WC gives Ta$_{2}$NbSb (Ama2) (remark: doubtful: it includes the strain energy of another functional's geometry) an energy of mixing from Nb3Sb and Ta3Sb in the Pm-3n structure of 0.080 meV/atom.

WC gives TaNb$_{2}$Sb (Ama2) (remark: doubtful: it includes the strain energy of another functional's geometry) an energy of mixing from Nb3Sb and Ta3Sb in the Pm-3n structure of 0.126 meV/atom.